Simulation summary

At the r²SCAN level, an Nb atom dissolved interstitially in amorphous Ta₄N₅ (initially placed in the largest voids and relaxed, averaged over sites) (remark: a learned potential made the glass) shows an electrons lost by Nb at the lowest-barrier hop's transition state (Bader analysis) of 1.45 e, a Bader atomic volume of Nb at the saddle point of the lowest-barrier jump of 14.2 Å^3, a Nb magmom at the transition state of the easiest hop of 0.0 μB and a closest-atom distance from Nb at the transition state of the lowest-barrier diffusion hop of 2.02 Å.
According to r2SCAN+rVV10, 1T-PtSe₂ monolayer, free-standing, with one top-side Se point vacancy and one Nb atom (adsorption geometry, approach from the underside) has a Bader charge on the Nb atom of 1.15 e, an atomic moment of niobium by Hirshfeld analysis of 1.91 μB, a net spin moment of 5 μB, a nearest-neighbour Nb–Se distance of 2.42 Å and a nearest-neighbour Nb–Pt distance of 3.02 Å.
According to r²SCAN, Nb solute atom at an Ru lattice site near the I2 SF on (0001) of hexagonal Ru in P6₃/mmc, no. 194 has a Q_Bader(Nb), site nearest the fault plane of 1.31 e, a nearest-neighbour distance of Nb at the site closest to the fault plane of 2.69 Å, a net atomic charge of Nb from Bader analysis, far from the fault of 1.31 e, a Nb nearest-neighbour distance far from the fault plane of 2.674 Å and a relaxation volume at a bulk-like site far from the fault plane of 4.1 Å^3.
At the r²SCAN level, Nb substituted at the W position in non-crystalline WN (site average) (remark: a learned potential made the glass) shows a Bader charge on the Nb atom of 1.71 e, a Bader volume of Nb of 12.2 Å^3, a local moment on the Nb atom of 0.0 μB and a distance between Nb and the closest atom of 2.06 Å.
At the r²SCAN level, the Al-Nb pair (AlSn–NbSn) in cassiterite (SnO₂) (charge 0, atom: Nb with 6 O at 1.93 to 2.08 Å, part of the defect) shows a ground-state Bader charge of Nb of 2.87 e.
At the r²SCAN level, Nb_W at the (110) stacking fault in tetragonal tungsten silicide (WSi₂) in I4/mmm, no. 139 (R = 1/4[11̄1]) shows a Q_Bader(Nb), site nearest the fault plane of 0.76 e, a nearest-neighbour distance of Nb at the site closest to the fault plane of 2.595 Å, a net atomic charge of Nb from Bader analysis, far from the fault of 0.76 e, a Nb nearest-neighbour distance far from the fault plane of 2.616 Å and a relaxation volume at a bulk-like site far from the fault plane of 3.1 Å^3.